First-principles data

Ba2GaSi5In2 in Amm2 was studied in r²SCAN (remark: doubtful: it includes the strain energy of another functional's geometry), where its energy of mixing from BaGa3In and BaSi3In in the I4mm structure equals 8.376 meV/atom.